DFT results

Task: estimate the r2SCAN result for Ag diffusion along the Σ17 (410)[001] symmetric tilt grain boundary in fcc Cu (remark: this method missed its lab check).
Answer: Ag_Cu–V_Cu pair migration barrier along [001] 1.18 eV and Ag_Cu–V_Cu pair migration barrier along [1-40] 1.65 eV

Q: What does RPBE give for Ag diffusion along the coincidence interface of Cu(111) with N-terminated wurtzite AlN(000-1) (surface cell ratio 13:9, misorientation 13.9°, ε1 = -2.2% and ε2 = -2.2% in AlN) (remark: the same calculation in r2SCAN missed its lab check; an idealized interface; the cell's two interfaces act on each other across the thin layer)?
A: The Ag_Cu–V_Cu pair migration barrier along [-101] is 1.30 eV, the Ag_Cu–V_Cu pair migration barrier along [1-21] is 1.30 eV, the energy barrier for Ag interstitial or interstitialcy migration along [-101] is 0.68 eV and the energy barrier for Ag interstitial or interstitialcy migration along [1-21] is 0.68 eV.